crystal, space group, case, functional, remark, initial-state Si 2p binding-energy shift from the perfect crystal (mean over 2 atoms 2.8 Å from the defect's centre) [eV], "initial-state Si 2p binding-energy shift from the perfect crystal (mean over 2 atoms 3.1 Å from the defect's centre, the lower in value of 2 sorts there) [eV]", "initial-state Si 2p binding-energy shift from the perfect crystal (mean over 3 atoms 3.1 Å from the defect's centre, the higher in value of 2 sorts there) [eV]", initial-state Si 2p binding-energy shift from the perfect crystal (one atom 3.2 Å from the defect's centre) [eV], initial-state Si 2p binding-energy shift from the perfect crystal (mean over 3 atoms 3.7 Å from the defect's centre) [eV]
4H-SiC, P63mc, "Be on Si's site next to Cl on C's site, 4H polytype, charge -1, on the Si site with 4 C at 1.88 to 1.89 Å and the C site with 4 Si at 1.88 to 1.90 Å", r2SCAN, such values missed their lab check; the frozen core may make Si's shifts 10 to 20% too large, 0.66, -0.57, -0.38, -1.00, -0.50